First-principles data

Q: What does MS2 give for Ba2MoWO6 (No. 225) (remark: doubtful: the cell isn't fully relaxed)?
A: The density of states within about 0.2 eV of the Fermi energy is 0.282 states/eV per atom, the electron spin polarization in an energy window around EF is -4.05 % and the largest on-site spin moment is 1.620 μB.

Task: estimate the rVV10 result for Sn2Se3Te (No. 160).
Answer: crystallographic density Dx 5.867 g/cc, mean nearest-neighbour (NN) spacing 2.909 Å, a-axis length 4.041 Å, lattice constant c 36.14 Å and ⟨d⟩ from the Sn site to its 6 NNs 2.998 Å

Task: estimate the LDA result for Al7As3Sb4 (No. 160) (remark: doubtful: it includes the strain energy of another functional's geometry).
Answer: ΔEf -0.27 eV per atom

Q: What does HSE06 give for Y4SiGeTe2 (Cmmm)?
A: The calculated Eg is 0.00 eV.

Q: What does SCAN+rVV10 give for KScSiSe2S2 (No. 4)?
A: The electron effective mass m* is 1.61 mₑ.

Task: estimate the SevenNet-0 (machine-learned potential) result for cotunnite hafnia (No. 62) (biaxial ε∥ = -1.5%, (001) plane).
Answer: energy difference ΔE with respect to the unstrained lattice 5.229 meV atom⁻¹ and mean in-plane stress σ∥ (positive = tensile) -5.631 GPa

Task: estimate the r2SCAN+D3(BJ) result for C3HFTe3 (No. 14) (pressure: 4 GPa).
Answer: density of states within about 0.4 eV of the Fermi energy 0.142 states/eV per atom

Q: What does LDA give for MgNbCu2 (No. 225)?
A: The lowest Γ-point phonon frequency excluding acoustic modes (imaginary reported as negative) is 151.2 1/cm.

Task: estimate the PBEsol+DMFT result for Ni3P2 (P-4m2) (+3% uniaxial strain along [100]).
Answer: calculated Eg 0.00 eV

Task: estimate the HSE06 result for LaBiO3 (No. 164) (at the lattice parameters of YBiO3).
Answer: calculated Eg 3.56 eV

Q: What does MACE-MPA-0 (machine-learned potential) give for CoNiSn (No. 189)?
A: The lowest Γ-point phonon frequency excluding acoustic modes (imaginary reported as negative) is 52.27 1/cm.

Task: estimate the PET-MAD-S 1.6 (machine-learned potential) result for Ca3NbAu4 (P4/mmm).
Answer: lowest Γ-point phonon frequency excluding acoustic modes (imaginary reported as negative) 34.39 1/cm